Calculated properties

NiAl9 (space group P4/mmm); r²SCAN; V/N: 15.1 A^3/atom
scheelite PrVO4; r²SCAN+U; V/N: 13.1 A^3/atom
AgGaSi2As2P2 (space group P-4); r²SCAN; V/N: 20.9 A^3/atom
MgGe2Sb2Se2 (space group R-3m); r²SCAN+rVV10; V/N: 27.4 A^3/atom
ScGe3Te6 (space group P312); r²SCAN; V/N: 32.0 A^3/atom
CdTe3 (space group C2/c); r²SCAN+rVV10; V/N: 32.4 A^3/atom
TlBa3In2O3 (space group Pmma); r²SCAN; V/N: 23.7 A^3/atom
PH7ClF3 (space group P1); r²SCAN+rVV10; V/N: 10.8 A^3/atom